We ran DFT (LDA) on a neutral interstitial boron atom in cobalt nickel silicide (Co6NiSi7) in C2/m, monoclinic (28-atom host supercell) (remark: doubtful: the cells may differ in a second way, such as a distortion that only some of them made, so their differences needn't come from the stated change) and found that its mean density of states in a window of roughly ±0.4 eV centred on E_F is 0.361 states/eV per atom, its total spin magnetic moment of the cell is 0.000 μB and its maximum site-projected spin moment is 0.000 μB. We ran rVV10 on Sb substituting for Mo (site 1 of 2) in TaWMo2Se8 in Cm (1 in 4) and found that its mean density of states in a window of roughly ±0.4 eV centred on E_F is 0.469 states/eV per atom. When Mg2ZrPt3 intermetallic in P-3m1, trigonal is calculated with rev-vdW-DF2, the mean density of states in a window of roughly ±0.4 eV centred on E_F is 0.492 states/eV per atom. When a neutral barium vacancy (13-fold site) in Ba4Ni intermetallic in Fdd2, orthorhombic (30-atom host supercell) is calculated with vdW-DF2, the mean density of states in a window of roughly ±0.4 eV centred on E_F is 1.047 states/eV per atom. When a neutral aluminum self-interstitial in La2Ir3CuAl4 intermetallic in C222, orthorhombic (30-atom host supercell) is calculated with rev-vdW-DF2, the mean density of states in a window of roughly ±0.4 eV centred on E_F is 0.618 states/eV per atom. We ran DFT-r2SCAN on gold replacing ruthenium in Ru2Al3 intermetallic in I4/mmm, tetragonal (1 out of 18) and found that its mean density of states in a window of roughly ±0.4 eV centred on E_F is 0.237 states/eV per atom. When Ti in C2/m, monoclinic is calculated with DFT-PBEsol, the mean density of states in a window of roughly ±0.4 eV centred on E_F is 1.425 states/eV per atom. We ran rev-vdW-DF2 on neutral hafnium on the tellurium site (next to 3 Hf) in hafnium platinum telluride (HfPtTe4) in P-3m1, trigonal (24-atom host supercell) and found that its mean density of states in a window of roughly ±0.4 eV centred on E_F is 0.471 states/eV per atom.